Calculated properties

crystal & system & theory & remark & ionic polarization calculated from formal charges [μC/cm²] \\
\hline
TiO2:Sr (rutile, 1 Sr_Ti + 1 V_O in 16 f.u.) & lowest in energy of the arrangements tried, relaxed to σ_ij = 0, Cm space group, indexed on the ideal rutile cell with a ≤ b & r2SCAN+rVV10 & not checked against measurements; the rutile cell is partly reconstructed; the rutile cell can't hold a distortion that may lower it; the cell is polar, so this may be a frozen ferroelectric's response; undoped rutile TiO2 comes out much too soft; includes local shifts around the defects & 13.5 \\
TiO2:Mg (rutile, 1 Mg_Ti + 1 V_O in 8 f.u.) & film orientation: (001), biaxial strain: 0%, space group: Cm, configuration: lowest in energy found, axes: ideal rutile cell with a ≤ b & LDA & not checked against measurements; the cell is polar, so this may be a frozen ferroelectric's response; undoped rutile TiO2 comes out much too soft; includes local shifts around the defects & 15.5 \\
TiO2:Al (rutile, 2 Al_Ti + 1 V_O in 8 f.u.) & lowest arrangement found, (100) film clamped to the lattice of RuO2, space group Cm, the ideal rutile cell's axes & LDA & not checked against measurements; functionals give different space groups; the cell is polar, so this may be a frozen ferroelectric's response; undoped rutile TiO2 comes out much too soft; includes local shifts around the defects & 16.9 \\
perovskite-type CaTiO3 & (110) film at +2% biaxial strain, space group Pna21, pseudocubic axes a ≤ b & LDA & not checked against measurements; the cell is polar, so this may be a frozen ferroelectric's response & 11.6 \\
rutile TiO2 with 2 Al for Ti and 1 O vacancy in 8 formula units & lowest arrangement found, (110) film strained 50% of the way to the lattice of MoO2, space group Cm, the ideal rutile cell's axes a ≤ b & PBEsol & not checked against measurements; the cell is polar, so this may be a frozen ferroelectric's response; undoped rutile TiO2 comes out much too soft; includes local shifts around the defects & 10.7 \\
rutile-phase TiO2 & (100) film strained 50% of the way to the lattice of RhO2, space group Pnn2, the ideal rutile cell's axes & r2SCAN+rVV10 & not checked against measurements; functionals disagree on whether it's polar; the cell is polar, so this may be a frozen ferroelectric's response; undoped rutile TiO2 comes out much too soft & 10.4 \\
rutile-type TiO2 with 1 La and 1 Ta substituted on the Ti sublattice per 16-formula-unit cell & space group P1, lowest-energy configuration sampled, fully relaxed at zero pressure, a ≤ b in the parent rutile frame & LDA & not checked against measurements; the rutile cell is partly reconstructed; the rutile cell can't hold a distortion that may lower it; the cell is polar, so this may be a frozen ferroelectric's response; undoped rutile TiO2 comes out much too soft; includes local shifts around the defects & 16.0 \\
anatase-phase TiO2 with 1 Ti replaced by Be and 2 O replaced by F in a cell of 16 formula units & lowest-energy config. found, stress σ = 0, s.g. P1, ideal anatase axes a ≤ b & PBEsol & not checked against measurements; the cell is polar, so this may be a frozen ferroelectric's response; includes local shifts around the defects & 4.5 \\
TiO2 (rutile phase, 8-f.u. supercell, 4 Ti replaced with Zr) & disorder modeled by one unstressed quasirandom cell, P1 space group, ideal rutile frame with b ≥ a & PBEsol & not checked against measurements; the cell is polar, so this may be a frozen ferroelectric's response; undoped rutile TiO2 comes out much too soft; includes local shifts around the defects & 9.7 \\
rutile TiO2 with 4 Sn for Ti in 8 formula units & one quasi-random cell, stress-free, space group Cm, the ideal rutile cell's axes a ≤ b & LDA & not checked against measurements; the cell is polar, so this may be a frozen ferroelectric's response; undoped rutile TiO2 comes out much too soft; includes local shifts around the defects & 5.0 \\
rutile-type TiO2 with 1 Al and 1 Ta substituted on the Ti sublattice per 8-formula-unit cell & film orientation: (001), biaxial strain: -2%, space group: Cm, configuration: lowest in energy found, axes: ideal rutile cell with a ≤ b & r2SCAN+rVV10 & not checked against measurements; the cell is polar, so this may be a frozen ferroelectric's response; undoped rutile TiO2 comes out much too soft; includes local shifts around the defects & 6.3 \\
a (001) superlattice of rutile TiO2 and SnO2 & 3 and 3 cation planes in turn, stress-free, space group Amm2, the ideal rutile cell's axes a ≤ b & LDA & not checked against measurements; the cell is polar, so this may be a frozen ferroelectric's response; undoped rutile TiO2 comes out much too soft & 6.7 \\